Simulation summary

1. cubic Cs1 F6 K1 Pd1 (No. 216): SCAN calculated band-gap energy 2.9 eV
2. monoclinic Na2 Sb2 Se3 Te1 (No. 6), under biaxial strain of -1% in the (001) plane: PET-OMat-S (machine-learned potential) strain energy per atom 1.280 meV atom⁻¹, average in-plane stress (tensile positive) -0.724 GPa
3. orthorhombic ordered Zr$_{0.5}$Ti$_{0.5}$H (No. 47), under biaxial strain of -2% in the (010) plane: PBEsol mean atomic volume 11 A^3/atom
4. hexagonal Mo1 Nb1 S4 (No. 187), uniaxial strain ε = -1% along [11$\bar{2}$0]: PBE+D3(BJ) average transverse strain 0.181 %
5. rhombohedral ordered Sn$_{0.3}$Ge$_{0.7}$ (No. 160): PET-OMAD-S (machine-learned potential) lowest ω$_{opt}$(Γ) (< 0 if imaginary) 31.85 cm⁻¹
6. hexagonal As1 Cu3 P1 (No. 187): revTPSS calculated band-gap energy 0.0 eV
7. triclinic O14 P4 V2 Zn1 (No. 2): PBE0 calculated band-gap energy 3.9 eV
8. rhombohedral Mo1 N5 Ti4 (No. 166), +2% biaxial strain parallel to (0001), zero out-of-plane strain: PET-OMat-S (machine-learned potential) strain energy per atom 14.31 meV atom⁻¹, average in-plane stress (tensile positive) 11.26 GPa